crystal & case & theory & remark & log10 of the backward rate constant in s⁻¹ (300 °C, per site at unit coverages) \\
\hline
hydrogen abstraction from CH3CH2OH* by acac*, yielding CH3CH2O* and Hacac*, on Mo(110) & Hacac: acetylacetone (enol), acac: acetylacetonate & harmonic transition-state theory on optB88-vdW//rev-vdW-DF2 & the same calculation in rev-vdW-DF2 missed its lab check on barriers & 10.0 \\